Within ωB97M-V//ωB97X-D3(BJ), the reaction SiFCl(g) + e⁻ → SiCl⁺(g) + F(g) + 2e⁻ (remark: not checked against measurements) is found to have a reaction threshold energy from thermochemistry at 0 K of 13.53 eV. the polar dissociation of an isolated SiH2I molecule to SiH2⁺ and I⁻ by electron impact was studied in PBE0-D3(BJ)//ωB97X-D3(BJ) (remark: not checked against measurements), where its reaction threshold energy from thermochemistry at 0 K equals 8.50 eV. the gas-phase dissociative ionization e⁻ + InMe(Me-amd) → In(Me-amd) + CH3⁺ + 2 e⁻ (Me-amd: N,N'-dimethylacetamidinato) was studied in r2SCAN-D4//ωB97X-D3(BJ) (remark: not checked against measurements), where its reaction threshold energy from thermochemistry at 0 K equals 11.02 eV. the gas-phase dissociative electron attachment e⁻ + Ga(SiMe3)Cl2 → Ga(SiMe3)Cl⁻ + Cl was studied in r2SCAN-D4//ωB97X-D3(BJ) (remark: not checked against measurements), where its reaction threshold energy from thermochemistry at 0 K equals 2.72 eV. the gas-phase ion-pair formation e⁻ + AlMe2Br → AlMeBr⁺ + CH3⁻ + e⁻ was studied in PBE0-D3(BJ)//ωB97X-D3(BJ) (remark: not checked against measurements), where its reaction threshold energy from thermochemistry at 0 K equals 10.36 eV. the gas-phase dissociative electron attachment e⁻ + SnEt2Cl2 → SnEtCl2⁻ + C2H5 was studied in PBE0-D3(BJ)//ωB97X-D3(BJ) (remark: not checked against measurements), where its reaction threshold energy from thermochemistry at 0 K equals -0.38 eV. Within B2GP-PLYP-D3(BJ)//ωB97X-D3(BJ), the gas-phase dissociative ionization e⁻ + GaMe(NMe3) → GaMe + NMe3⁺ + 2 e⁻ (remark: not checked against measurements) is found to have a reaction threshold energy from thermochemistry at 0 K of 8.22 eV. the electron-attachment-induced fragmentation of vapor-phase SiH2BrI into SiH2Br⁻ and neutral I was studied in CCSD(T)//ωB97X-D3(BJ) (remark: not checked against measurements), where its reaction threshold energy from thermochemistry at 0 K equals 1.07 eV. Within r2SCAN-D4//ωB97X-D3(BJ), the formation of the SiH3⁺/SiH3SiH⁻ ion pair in electron collisions with free SiH(SiH3)2 molecules (remark: not checked against measurements) is found to have a reaction threshold energy from thermochemistry at 0 K of 9.20 eV. the formation of the H2O⁺/NbCl5⁻ ion pair in electron collisions with free NbCl5(OH2) molecules was studied in ωB97M-V//ωB97X-D3(BJ) (remark: not checked against measurements), where its reaction threshold energy from thermochemistry at 0 K equals 9.72 eV. Within B2GP-PLYP-D3(BJ)//ωB97X-D3(BJ), the gas-phase ion-pair formation e⁻ + AlF3(NCMe) → AlF2(NCMe)⁺ + F⁻ + e⁻ (NCMe: acetonitrile) (remark: not checked against measurements) is found to have a reaction threshold energy from thermochemistry at 0 K of 9.57 eV. Within r2SCAN-D4//ωB97X-D3(BJ), the gas-phase dissociative electron attachment e⁻ + Ta(NtBu)H2 → Ta(NtBu)H + H⁻ (remark: not checked against measurements; a ground state's spin is unsure; lacks the spin-orbit correction) is found to have a reaction threshold energy from thermochemistry at 0 K of 2.63 eV. Within r2SCAN-D4//ωB97X-D3(BJ), the gas-phase dissociative ionization e⁻ + AlMe2(OH) → AlMe(OH)⁺ + CH3 + 2 e⁻ (remark: not checked against measurements) is found to have a reaction threshold energy from thermochemistry at 0 K of 9.97 eV. Within ωB97M-V//ωB97X-D3(BJ), Br⁺ fragment ion production via e⁻ + PdBr2 → PdBr + Br⁺ + 2e⁻ in the gas phase (remark: not checked against measurements) is found to have a reaction threshold energy from thermochemistry at 0 K of 13.28 eV. Within ωB97M-V//ωB97X-D3(BJ), the formation of the CO⁺/MoBr2(CO)2⁻ ion pair in electron collisions with free MoBr2(CO)3 molecules (remark: not checked against measurements; a ground state's spin is unsure) is found to have a reaction threshold energy from thermochemistry at 0 K of 12.18 eV. Within ωB97M-V//ωB97X-D3(BJ), the polar dissociation of an isolated SOCl molecule to SO⁺ and Cl⁻ by electron impact (remark: not checked against measurements) is found to have a reaction threshold energy from thermochemistry at 0 K of 9.08 eV.